Simulation summary

Cr2SnO5 in Cmc2_1 by r2SCAN meta-GGA => total magnetic moment per atom 0.75 μ_B/atom
Ti3C2 in R3m, +3% biaxial strain in the (0001) plane by LAK => N(E) within ~0.2 eV of EF 0.450 states/eV per atom, E_strain 31.44 meV/atom, mean biaxial stress (tension positive) 12.43 GPa
ordered Si0.5Ge0.25Sn0.25 in P-6m2 by DFT (PBEsol) => cell length a 4.053 Å, c-axis length 13.45 Å, crystallographic density Dx 4.296 g/cm3, average distance from each atom to its closest neighbor 2.454 Å, smallest first-neighbour distance of silicon 2.381 Å, distance from Si to its farthest first-shell neighbor 2.589 Å
ordered SbTe0.5Se0.5 in P3m1, on the lattice of Bi2TeSe by HSE06 hybrid DFT (remark: doubtful: the gap is so narrow that the bands may be crossed or inverted) => calculated band-gap energy 0.09 eV
FeGa2 in P4/mmm by DFT (PBEsol) => total magnetic moment per atom 0.59 μ_B/atom
RuCo3Si4 in R3, +2% biaxial strain in the (0001) plane, other dimensions held by DFT (PBE) => N(E) within ~0.2 eV of EF 0.591 states/eV per atom, spin polarization near the Fermi level -55.06 %, highest spin moment of any atom 0.305 μB, E_strain 12.92 meV/atom, mean biaxial stress (tension positive) 8.610 GPa
ScZr2V in Pmm2 by DFT (PBE) => ΔEf 0.21 eV atom⁻¹
YSc2AlN4 in I4/mmm by DFT (PBEsol) => ΔEf -1.66 eV atom⁻¹
ThGa2 in P6/mmm, +1.5% biaxial strain in the (0001) plane, other dimensions held by r2SCAN meta-GGA (remark: without LO-TO splitting) => highest phonon wavenumber at q = 0 (without LO–TO splitting) 247 cm^-1
Fe2PtPd3Ni2 in Amm2, +1.2% uniaxial strain along [010] by EAM (force field) => E_strain 0.511 meV/atom, σ_uniaxial (tensile > 0) 1.073 GPa
Sc2TaVAl2As2 in Pm by DFT (PBEsol) => smallest first-neighbour distance of vanadium 2.615 Å, distance from V to its farthest first-shell neighbor 2.895 Å
Ga4TeSSe2, 2D form by MACE-MPA-0 (machine-learned potential) (remark: without LO-TO splitting) => highest phonon wavenumber at q = 0 (without LO–TO splitting) 281 cm^-1
ordered Ga0.5Al0.5N in P3m1 by DFT-LDA => atomic volume 10.7 Å3/atom
Ga2CS in R3m, -2% uniaxial strain along [0001] by AM05 => calculated band-gap energy 0.90 eV
cubic lanthanum cobaltite in Pm-3m, at 6 GPa by PW91 => N(E) within ~0.2 eV of EF 0.731 states/eV per atom, spin polarization near the Fermi level -75.38 %, highest spin moment of any atom 1.133 μB
BSb (boron antimonide), 2D form, -1% biaxial strain in its plane by DFT (PBEsol) (remark: without LO-TO splitting) => highest phonon wavenumber at q = 0 (without LO–TO splitting) 747 cm^-1
hexagonal boron nitride, +1% uniaxial strain along [11-20] by GW (G0W0 from PBE) => calculated band-gap energy 5.04 eV [measured: unstrained BN (hexagonal, P63/mmc): band gap 5.96 eV]
Sc2TaNbO8 in P2, -2.25% uniaxial strain along [001] by DFT (PBEsol) => calculated band-gap energy 3.75 eV
Ti2InC in P6_3/mmc, +0.75% biaxial strain in the (11-20) plane by DFT (PBEsol) => N(E) within ~0.2 eV of EF 0.311 states/eV per atom, E_strain 1.484 meV/atom, mean biaxial stress (tension positive) 2.284 GPa
MgGeN2 (magnesium germanium nitride) in P3m1 by RPBE => K0 110 GPa
Mg5ZnO6 in Cmmm by PBEsol+D3 => atomic volume 9.4 Å3/atom
Fe4PtPdNi2 in Pmm2, -4.5% biaxial strain in the (100) plane, other dimensions held by DFT (PBEsol) => total magnetic moment per atom 1.50 μ_B/atom
Nb7Mn6B8 in P6/m by DFT (PBE) => total magnetic moment per atom 0.03 μ_B/atom
RhAl2 in Fm-3m by DFT-LDA (remark: without LO-TO splitting) => highest phonon wavenumber at q = 0 (without LO–TO splitting) 315 cm^-1